| compound | symmetry | case | theory | theoretical energy gap [eV] |
|---|---|---|---|---|
| SnZr3O8 | P-43m, no. 215 | - | HSE06 | 5.82 |
| Cu3Au-type Ir3Ta | - | - | HISS | 0.00 |
| AlAuTi | P-62m, no. 189 | keeping the TiIrAl lattice | r2SCAN | 0.00 |
| Mg2SeTe | I-42d, no. 122 | +1.5% (100) biaxial strain | GW (G0W0@r2SCAN) | 3.94 |